CuAu-I ordered InGaAs2 in P-4m2, silicon atom occupying a gallium lattice site, In and Ga in alternate (001) planes (the real alloy is mostly random), charge +1, D2d symmetry by r2SCAN meta-GGA => mean distance from Si to 4 As neighbours (for the defect's Si, 64-site cell, one k-point) 2.411 Å, net spin moment 0 μB